Simulation summary

* gaseous MgCp(SiH3), name: (cyclopentadienyl)(silyl)magnesium: binary-encounter-Bethe (BEB) theory on Hartree-Fock orbitals with an ωB97M-V threshold (remark: not checked against measurements) incident electron energy at maximum ionization cross section 64 eV
* gaseous Se(SMe)2, name: bis(methanethiolato)selenium: binary-encounter-Bethe (BEB) theory on G0W0 levels//ωB97X-D3(BJ) (remark: not checked against measurements) incident electron energy at maximum ionization cross section 62 eV
* gaseous SnH3(OMe), name: trihydrido(methoxo)tin: binary-encounter-Bethe (BEB) theory on G0W0 levels//ωB97X-D3(BJ) (remark: not checked against measurements) incident electron energy at maximum ionization cross section 70 eV
* gaseous O2CH, name: the neutral radical of the formato ligand: binary-encounter-Bethe (BEB) theory on G0W0 levels//ωB97X-D3(BJ) (remark: not checked against measurements) incident electron energy at maximum ionization cross section 97 eV
* gaseous AlCpH2, name: (cyclopentadienyl)dihydridoaluminium: binary-encounter-Bethe (BEB) theory on G0W0 levels//ωB97X-D3(BJ) (remark: not checked against measurements) incident electron energy at maximum ionization cross section 67 eV
* gaseous SeH(hmds), name: (bis(trimethylsilyl)amido)hydridoselenium: binary-encounter-Bethe (BEB) theory on G0W0 levels//ωB97X-D3(BJ) (remark: not checked against measurements) incident electron energy at maximum ionization cross section 67 eV
* gaseous SiH2(OEt)2, name: diethoxysilane: binary-encounter-Bethe (BEB) theory on G0W0 levels//ωB97X-D3(BJ) (remark: not checked against measurements) incident electron energy at maximum ionization cross section 78 eV
* gaseous InOI, name: iodooxoindium: binary-encounter-Bethe (BEB) theory on G0W0 levels//ωB97X-D3(BJ) (remark: not checked against measurements) incident electron energy at maximum ionization cross section 70 eV